Simulation summary

HISS gives a germanium dangling bond back-bonded to three germanium atoms near the interface of SiO2 with Ge(001) (1.1 Å into the Ge from interface 2, total charge 0, reaction: Ge• + H2O → Ge-OH + H) (remark: one path at one site in one model; the released atom ends up bonded, not free; not checked against measurements) a reaction energy ΔEr (EFS − EIS) of 1.13 eV.
rev-vdW-DF2 gives HCOOH* dissociation to CHOH* and O* on the Ir(111) surface with 1.2 preadsorbed EtCp ligands per nm² (1.61 nm² cell) (remark: this method missed its lab check on clean surfaces' barriers; any barrier to entering the layer is left out) an energy of the activated complex relative to the reactant in the gas phase of 0.10 eV.
r²SCAN molecular dynamics gives the recoil ejection of MoF from the surface of initially clean Mo(110) with 7.2 F atoms added per nm² (kick along the outward normal to the group MoF as a whole with ligands that it shared with its neighbours, which has 10 Mo-Mo, 1 Mo-F and 2 F-Mo bonds to the surface and whose Mo lies 1.40 Å below the highest atom, 0.84 nm² cell at 0 K) (remark: this method missed its lab check on differences between elements' cohesive energies; it probably has to squeeze past another atom; the threshold for a recoil of one of its atoms alone could be quite different) a threshold energy for recoil ejection of 8.97 eV and a minimum recoil energy for ejection over the removal energy at frozen geometry of 1.04.
LAK on r²SCAN geometries predicts that C-doped BAs (F-43m, 5.7×10²⁰ cm⁻³, 1.56% of As sites substituted) (periodic array of neutral dopants, at the undoped r2SCAN lattice, no spin-orbit coupling) (remark: the same calculation in HSE06 missed its lab check) has a hole conductivity effective mass of 0.342 m₀ and an unscreened plasma frequency of 1.52 eV.
r²SCAN gives the C–vacancy complex in Au in No. 225 (C next to 5 Au) a net Bader charge of carbon of -0.37 e and a V_Bader(C) of 8.7 Å^3.
r²SCAN+rVV10 gives antipolar orthorhombic (Pbca) ZrO2 with Ba on 6.25% of the cation sites and Ta on 12.5% of the cation sites (stress-free, one quasi-random Zr26Ta4Ba2O64 cell) (remark: not checked against measurements) a minimum pseudocubic lattice parameter of 5.061 Å, an intermediate pseudocubic lattice constant of 5.113 Å and a long-axis lattice parameter of the pseudocubic cell of 5.289 Å.
rev-vdW-DF2 gives the band of the skeletal bend at Ge bonded to three Ge and N (mixed with the motion of the slab's own bonds; torsion of CH3 bonded to N; one mode per cell) at the reacting site after the step SiMe3(NMe2) → SiMe3* + NMe2* on clean Ge(100)-p(2×2) with buckled dimers (1.3 nm² cell) (remark: not checked against measurements; the product may have lower forms) an IIR per cell (E ⊥ surface) of 0.0 km/mol.
r²SCAN molecular dynamics predicts that a recoiling Te atom in Sb2Te3 (tetradymite structure, bonded to 6 Sb, 140-atom cell at 0 K, at r2SCAN+rVV10's lattice, kicked about 3° off [10-10], 36° from pointing at a bonded neighbour, on a line that passes 1.9 Å from the Sb atom 2.6 Å ahead, one trajectory after a recoil of 10.9 eV) has a final N_int + N_off-site + N_antisite of 1, a like-atom replacement count of 0.00 and a distance between the initial and final positions of the primary knock-on atom (PKA) of 0.1 Å.